Calculated properties

Compound & Symmetry & Case & Theory & Remark & Energy of substitution [eV] \\
\hline
RuI3 (ruthenium iodide) & P63/mcm & Fe-on-Ru substitution (FeRu), site fraction 1/6 & GAM & doubtful: it includes the strain energy of another functional's geometry & -0.35 \\
hcp Ag & P63/mmc & Ta substituting for Ag, 1 in 36 & r²SCAN+SOC & doubtful: it includes the strain energy of another functional's geometry & 2.34 \\